Calculated properties

1. lone vanadium adatom on suspended monolayer 1H-MoS2 with one oxygen dopant replacing an S atom of the upper face: rev-vdW-DF2 on r²SCAN+rVV10 geometries (remark: the same calculation in r2SCAN+rVV10 missed its lab check) maximum binding energy over all sites, relative to the free atom (positive = bound) 2.91 eV, transition-state energy for penetration relative to the free atom -0.75 eV, energy at the most stable site relative to an adatom on the pristine sheet -0.26 eV, energy of the penetration transition state referenced to the adatom on the pristine sheet 1.91 eV
2. Ag-decorated Σ13 [001](320) symmetrical tilt boundary in fcc copper, substitutional at Cu site, 1.45 solute atoms/nm²: r²SCAN + Landauer transport (remark: this method missed its lab check on pure metals' clean boundaries; may not be converged) excess specific resistance relative to the clean boundary 0.019 fΩ m², AR 0.136 fΩ m², R̄ 13.7 %, area-normalised Landauer conductance, G/A 1.005 ×10¹⁵ S/m²
3. Si-terminated TiSi(210) (lattice constants b < c < a) with adsorbed SiClCH3: rev-vdW-DF2 (remark: this method missed its lab check) formation energy ΔE_f with respect to gaseous CH4, SiH4, HCl and H2 -1.48 eV
4. dissociation of adsorbed AlCl into adsorbed Al and Cl on Ir(111): harmonic transition-state theory on RPBE//rev-vdW-DF2 base-10 logarithm of the forward reaction rate constant in s⁻¹ at 200 °C -5.4, base-10 logarithm of the forward reaction rate constant in s⁻¹ at 300 °C -2.4, base-10 logarithm of the forward reaction rate constant in s⁻¹ at 400 °C -0.2, 300 °C reverse rate constant per site at unit coverages, log10(k/s⁻¹) 11.5, log10 of the probability of reaction per surface impingement from the gas at 300 °C 0.0